formula & symmetry & system & functional & remark & result \\
\hline
trigonal S$_{3}$SnTeV & P3m1, no. 156 & point defect S$_\text{Te}^{×}$, 24-atom cell & r2SCAN & - & D(E) averaged from about 0.4 eV below to about 0.4 eV above E$_{F}$ 0.317 states/eV per atom; spin polarization P close to the Fermi level 71.88 %; cell spin magnetic moment 4.669 μ_B; largest local magnetic moment (spin contribution) 1.421 μ_B \\
BaMg2Bi2 & I4/mmm & (101) surface, 17.6 Å film & HISS & doubtful: it includes the strain energy of another functional's geometry & surface formation energy 0.50 J/m² \\
CaIMgSb & - & point defect Bi$_\text{Ca}$ in a sheet, 1 in 8 & HLE17 & doubtful & WF 5.33 eV \\
rhombohedral GeSSc$_{2}$ & R$\bar{3}$m, no. 166 & (10$\bar{1}$0) slab, 5.4 Å film & r2SCAN & - & WF 3.98 eV \\
ordered Ge$_{0.4}$Si$_{0.6}$C & - & point defect Pb$_\text{Si}$ (site 2 of 3) in a sheet, 1 in 12 & MVS & - & D(E) averaged from about 0.4 eV below to about 0.4 eV above E$_{F}$ 0.102 states/eV per atom \\
orthorhombic Sr$_{5}$Tl$_{3}$ & Fmmm, no. 69 & point defect V$_\text{Tl}^{×}$ (10-fold site), 32-atom cell, Sr-rich & HSE06 & doubtful: it includes the strain energy of another functional's geometry & formation energy 0.37 eV \\
orthorhombic AlC$_{2}$Nb$_{4}$ & Cmcm, no. 63 & point defect Ga$_\text{Al}$, 1 in 4 & r²SCAN+D3(BJ)-ATM+SOC & - & D(E) averaged from about 0.4 eV below to about 0.4 eV above E$_{F}$ 0.401 states/eV per atom \\
trigonal Cr$_{2}$MoN$_{4}$W & P3m1, no. 156 & - & r2SCAN & - & ΔE$_{f}$ -0.44 eV/atom \\